DFT results

Formula & Space group & System & Theory & Result \\
\hline
1T-palladium ditelluride & - & substitutional Fe on the Pd site, substituted fraction x = 1/9 & HISS & electronic DOS in a window of about ±0.4 eV centered on the Fermi energy 0.303 states/eV per atom \\
Al2GaPt4Y & R-3m & neutral Y vacancy, 32-atom host supercell & HSE06 & electronic DOS in a window of about ±0.4 eV centered on the Fermi energy 0.279 states/eV per atom \\
Pt3Au12Ag & P4/mmm & - & r²SCAN+D3(BJ)-ATM & electronic DOS in a window of about ±0.4 eV centered on the Fermi energy 0.325 states/eV per atom \\
Co3MnSe4 & P-43m & neutral Mn vacancy, 32-atom host supercell & PBEsol & electronic DOS in a window of about ±0.4 eV centered on the Fermi energy 0.923 states/eV per atom; net spin magnetic moment per cell 0.000 μ_B; largest single-site spin moment (m_max) 0.000 μ_B \\